PBEsol+D3 predicts that rhombohedral ordered Ga$_{0.5}$Al$_{0.5}$P$_{0.5}$As$_{0.5}$ (R3m, no. 160) has an enthalpy of formation of -0.4 eV atom⁻¹.